Computed values

RPBE//rev-vdW-DF2 run on WC-type ruthenium carbide (remark: not checked against measurements; has imaginary modes) finished: E_f = 0.6 eV atom⁻¹
r2SCAN+rVV10//rev-vdW-DF2 run on cubic titanium tetrabromide (remark: not checked against measurements) finished: E_f (from solid Ti and Br₂ gas) = -1.6 eV atom⁻¹